Calculated properties

Al1 Os1 in Pm3̄m, point defect Ru_{Al}
functional: PBEsol on r²SCAN geometries
remark: not checked against measurements
dissolution energy of Ru with elemental bulk Ru and Al as reference states: 2.02 eV

amorphous GaZnO_x (Ga/Zn = 5/1), Ga atom (bonded to 5 O; 3.87 Å from the defect) at an O vacancy holding two H (charge +2; as one H on metal and a hydroxyl; the missing O was bonded to 3 Ga; nearest metals Ga at 1.8 Å, Ga at 2.0 Å, Ga at 2.2 Å, Ga at 3.1 Å and Zn at 3.6 Å)
functional: r²SCAN
remark: such values missed their lab check; a learned potential made the glass
quadrupole interaction constant C_Q of the ⁷¹Ga nucleus: 29.6 MHz
η (EFG): 0.83

C in Fd3̄m, Sn_{C}–Cᵢ pair, charge +1, Cs symmetry, local vibrational mode: the 2nd highest of 4 found about its light atoms
functional: r²SCAN
remark: the defect has a further local mode, which wasn't calculated
harm. freq.: 1702 1/cm
harmonic LVM frequency (defect carbon as ¹³C instead of ¹²C): 1670 1/cm

OH/H-terminated Si(100)-(2×1) (one of each per dimer, all OH on the same side of the dimer row), S atom (in O2S; bonded to 2 O) of reacted SO2 (inserted into a surface Si-Si bond), adsorption density 0.85 nm⁻²
functional: HSE06 ΔSCF on r²SCAN+rVV10 geometries
remark: not checked against measurements; the surface is metastable, as it has a lower form; other products may be lower; less sure, as electrons probably drifted into a level that the hole pulls down
sulfur 2p3/2 core-electron binding energy shift (ΔCEBE) from S bonded to 2 O in gaseous SO₂: -5.46 eV

amorphous In-Zn oxide (In:Zn = 1:5), 16 non-hydroxyl O atoms (those within 4 Å of the defect) at an O vacancy holding two H (charge +2; as one H on metal and a hydroxyl; the missing O was bonded to 4 Zn; nearest metals Zn at 1.7 Å, Zn at 2.0 Å, Zn at 2.2 Å, Zn at 2.6 Å and In at 3.1 Å)
functional: r²SCAN
remark: not checked against measurements; a learned potential made the glass; includes a lasting rearrangement of the glass; without the cell's charged background, about 0.2 eV higher per unit of positive charge
mean initial-state O 1s core-level shift (CLS) in binding energy vs. the same atoms without the defect: 0.06 eV

Zn₂SnO₄ (P₄₁₂₂) with W replacing 12.5% of the Sn atoms, i.e. 1.5×10²¹ W atoms per cm³, neutral dopants in a periodic supercell, undoped r2SCAN lattice parameters, without SOC
functional: HSE06 on r²SCAN geometries
remark: not checked against measurements
atom-projected weight of W at the conduction band edge EC: 3.0 %
energy of the minority-spin conduction band edge relative to the majority-spin edge: 0.004 eV

V2N in P-31m, Rh migration by the vacancy mechanism, on V's site, paired with a vacancy of V
functional: r²SCAN
remark: this method missed its lab check
Ea for diffusion at constant cv: 2.21 eV

V_Si near the interface of HfO₂-capped SiO₂ on Si₀.₇₅Ge₀.₂₅(001) strained to Si, 1.6 Å into the Si0.75Ge0.25 from interface 4, the lower (001) face of Si0.75Ge0.25 against SiO2, at a site bonded to 4 Si, Fermi level at the VBM of Si0.75Ge0.25, against Si
functional: HSE
remark: one site in one model; the defect moves or rebonds away from this site; includes a wider rearrangement of the stack; not checked against measurements
ΔEf, charge state +1: 2.88 eV

one Br atom on free-standing single-layer 1H-MoS₂ with an opposite-face S divacancy of minimal separation
functional: RPBE-D3(0) on r²SCAN+rVV10 geometries
remark: r2SCAN+rVV10 missed the one such barrier measured; bonds of the sheet break open; new bonds form within the sheet; partly strain, at r2SCAN+rVV10's lattice constant
transition-state energy for permeation relative to the free atom: 1.35 eV
energy at the penetration saddle point, ½ Br₂ reference: 2.47 eV
energy at the highest point of the path through the sheet, relative to an adatom on the pristine sheet: 2.07 eV

Mo(C₆H₆)₂/SiH₂I₂ thermal ALD of MoSi₂ on Mo/Si-terminated tetragonal MoSi₂(110), doses: 10 Pa for 2 s then 100 Pa for 10 s, with 5 s purges
functional: a mean-field microkinetic model on RPBE//rev-vdW-DF2 (worse than guessing on published processes)
remark: this model missed its lab check; the model has no sink for the precursor's carbon, so any that stays limits growth; no growth of MoSi2; that may be false, as this functional puts deposition too far uphill
net Mo GPC at 400 °C: 0.00 atoms/nm²
net Si GPC at 400 °C: 0.00 atoms/nm²

bilayer of MoSiGeN4 (N-Si-N-Mo-N-Ge-N from the bottom) on MoSiGeN4 (N-Ge-N-Mo-N-Si-N from the bottom) in AbBcBbA BcCaCcB stacking, stacking written from the bottom layer up, anion sites capitalized
functional: rev-vdW-DF2
remark: not checked against measurements
absolute VBM position (referenced to the vacuum above): -5.778 eV
EC − E_vac,top: -4.588 eV

β-Si3N4 in P63/m, Al on Si's site next to O on N's site, in its lowest form at each charge
functional: r²SCAN
remark: not checked against measurements
V_rel (q = 0): 2.7 Å³
biaxial strain coefficient of the formation energy, (001) plane, tensile strain positive, charge state q = 0: -40 meV/%
minimum ∂E_form/∂ε over orientations, uniaxial tension along [100] with lateral relaxation, charge state 0: -28 meV/%
highest slope of formation energy vs. tensile strain among defect orientations, uniaxial stress along [100], charge 0: 6 meV/%